Computed values

| Crystal | Symmetry | System | expt. | Functional | Remark | Result |
|---|---|---|---|---|---|---|
| Sr2NiGe | R3m, rhombohedral | silicon dopant on a germanium site, 1 out of 7 | - | r2SCAN meta-GGA | - | substitution energy E_sub 0.1 eV |
| In2Al3P4Sb | Cm, monoclinic | - | - | DFT (PBEsol) | - | computed bandgap 1.1 eV |
| Ca5Mg | P-6m2, hexagonal | neutral interstitial hydrogen, 24-atom cell, Mg-rich growth conditions | - | r2SCAN+D3(BJ) | - | formation energy E_f -1.0 eV |
| Ta4In | I4/m, tetragonal | (001)-oriented surface, 5.2 Å thick film | - | WC | doubtful | density of states within about 0.2 eV of the Fermi energy 1.110 states/eV per atom |
| ZnCdHg4Se2Te4 | C2, monoclinic | - | - | HSE06 hybrid DFT | - | avg. distance from Cd to its 4 NNs 2.865 Å; avg. distance from Zn to its 4 NNs 2.698 Å |
| BaSr3Pd | Pm-3m, cubic | - | - | HSE06 hybrid DFT | - | density of states within about 0.4 eV of the Fermi energy 0.721 states/eV per atom |
| rhombohedral ScCuO2 | - | tellurium dopant on a copper site, 1 out of 7 | - | r2SCAN meta-GGA | - | substitution energy E_sub 1.1 eV |
| CdTe | Pmmn | Mg substituting for Cd (site 2 of 2), 1 in 12 | undoped CdTe (F-43m): band gap = 1.56 eV (0 K) | r2SCAN meta-GGA | - | computed widest band gap in the vicinity of the Fermi level 1.306 eV; computed HOMO-LUMO gap 1.306 eV |
| Y2ScH3I6 | Cm, monoclinic | - | - | r2SCAN+D3(BJ) | - | calculated density 5.322 g cm⁻³; mean nearest-neighbour distance 2.620 Å; lattice parameter along the a axis 6.795 Å; lattice parameter b 11.77 Å; c-axis length 8.028 Å; conventional-cell β 106.4 degrees |
| CaAs | P-62m, hexagonal | (10-10)-oriented surface, 11.3 Å thick film | - | r2SCAN meta-GGA | - | work function Φ 3.2 eV |
| MoRu4Al3 | I4/mmm, tetragonal | - | - | r2SCAN+SOC | - | density of states within about 0.2 eV of the Fermi energy 0.353 states/eV per atom |
| Zr3Ti4As4 | Immm, orthorhombic | neutral zirconium vacancy (11-fold site), 33-atom supercell, referenced to the pure elements | - | r2SCAN meta-GGA | - | formation energy E_f 2.5 eV |
| Ca3PBr3 | Pm-3m, cubic | - | - | HSE06 hybrid DFT | - | mean atomic volume 29 A^3/atom |
| roquesite (CuInS2) | - | calcium dopant on a copper site, 1 out of 8 | - | r2SCAN meta-GGA | - | lattice parameter along the a axis 5.609 Å; c-axis length 11.29 Å; average nearest-neighbor distance at the 4-coordinate dopant site 2.667 Å; volumetric strain based on volume per atom 4.604 % |
| In6GaBi2 | C2/m | (001) surface, 7.9 Å film | - | DFT (PBEsol) | - | computed bandgap 0.0 eV |
| blue gold (AuIn2) | - | (311)-oriented surface, 11.8 Å thick film | - | HSE06 hybrid DFT | - | density of states within about 0.2 eV of the Fermi energy 0.400 states/eV per atom |
| LaIrSn3 | I4mm, tetragonal | (100)-oriented surface, 9.5 Å thick film | - | r2SCAN+SOC | - | computed bandgap 0.0 eV |
| TiNi2Pd | P4/mmm, tetragonal | - | - | DFT (PBEsol) | - | mixing energy relative to TiPd3 and TiNi3 in the Pm-3m structure 30.41 meV per atom |
| Y2Ir3AuSi4 | C222, orthorhombic | neutral gold vacancy, cell size N_atoms = 40 | - | r2SCAN meta-GGA | - | density of states within about 0.4 eV of the Fermi energy 0.477 states/eV per atom |
| TiSe2 | Fd-3m, cubic | (001)-oriented surface, 5.0 Å thick film | - | r2SCAN meta-GGA | - | mean nearest-neighbour distance 2.420 Å; film thickness (nucleus to nucleus) 2.929 Å; separation of the closest pair of atoms 2.419 Å |
| Ti4FePd3 | P4/mmm, tetragonal | - | - | r2SCAN meta-GGA | - | formation energy -0.4 eV/atom |
| CoAsTe | P2_13, cubic | (001)-oriented surface, 5.9 Å thick film | - | HSE06 hybrid DFT | - | surface formation energy 0.8 J/m² |
| Y6RhIn2 | P-62m, hexagonal | neutral yttrium vacancy (14-fold site), 27-atom supercell, referenced to the pure elements | - | HSE06 hybrid DFT | doubtful: it includes the strain energy of another functional's geometry | formation energy E_f 1.8 eV |
| Sc5CSe4 | I4/m, tetragonal | bromine dopant on a selenium site, 1 out of 12 | - | DFT-LDA | doubtful: it includes the strain energy of another functional's geometry | substitution energy E_sub 0.9 eV |
| Cs2CaF4 | I4/mmm, tetragonal | - | - | DFT (PBEsol) | - | mean atomic volume 21 A^3/atom |
| ZrPdSi | Pnma, orthorhombic | bismuth dopant on a zirconium site, 1 out of 8 | - | vdW-DF-cx | - | computed HOMO-LUMO gap 0.000 eV |
| SnGe2SSe5 | Cm | - | - | rev-vdW-DF2 | - | formation energy -0.2 eV/atom |
| La4O | R-3m | N substituting for O, 1 in 7 | - | HSE06 hybrid DFT | - | density of states within about 0.4 eV of the Fermi energy 0.855 states/eV per atom |
| ZnMoF6 | C2/m, monoclinic | two-dimensional (2D) nanosheet, layer count 2 | - | HSE03 | - | net magnetization 0.2 μB/atom |
| Ta2NbW3C6 | Cm, monoclinic | hafnium dopant on a tungsten site (site 2 of 3), 1 out of 6 | - | r2SCAN meta-GGA | - | lattice parameter along the a axis 6.011 Å; lattice parameter b 5.725 Å; c-axis length 7.943 Å; average nearest-neighbor distance at the 6-coordinate dopant site 2.315 Å; volumetric strain based on volume per atom 1.792 % |
| Sc2As | P4/nmm, tetragonal | (001)-oriented surface, 14.8 Å thick film | - | r2SCAN+D3(BJ)-ATM | - | computed bandgap 0.0 eV |
| Hf3Si3N8 | C2, monoclinic | indium dopant on a silicon site (site 2 of 2), 1 out of 6 | - | LAK | - | computed widest band gap in the vicinity of the Fermi level 2.633 eV; computed HOMO-LUMO gap 0.000 eV |